First-principles data

| Compound | Space group | System | Functional | Remark | Result |
|---|---|---|---|---|---|
| SnPt2ReS8 | Cm | - | LDA | doubtful: it includes the strain energy of another functional's geometry | enthalpy of formation -0.40 eV atom⁻¹ |
| Mn2AuZn | P4/mmm | +2.25% [110] uniaxial strain | WC | not the ground state | DOS within ~0.2 eV of EF 0.604 states/eV per atom; average band velocity magnitude at EF 4.585 10⁵ m/s; spin polarisation of the electronic states near the Fermi level -44.76 %; maximum atom-resolved spin moment 3.745 μ_B |
| Sn4AsF4Cl | Cm | +1% isotropic strain within the (010) plane | HSE06@PBE | - | calculated smallest direct gap 1.089 eV |
| Mg2Ti3O8 | P6_3mc | - | r2SCAN+rVV10 | doubtful | directionally averaged hole effective mass (harmonic mean) 3.944 m₀ |
| WMoSe6 | P4mm | - | GGA-PBEsol | doubtful: it relaxed to a cell whose proportions differ from the given one's by over 8% | V/N 33.0 Å³/atom |
| LuLaPCl | R3m | - | GGA-PBEsol | - | enthalpy of formation -1.64 eV atom⁻¹ |
| Sr3Hf3Al2C2 | P-4m2 | - | PET-OMat-S (machine-learned potential) | without LO-TO splitting | maximum zone-center phonon frequency (no LO-TO splitting) 604 cm-1 |
| Hg5S2Se2Te | R3m | - | Stillinger-Weber (force field) | - | elastic constant C44 17.43 GPa |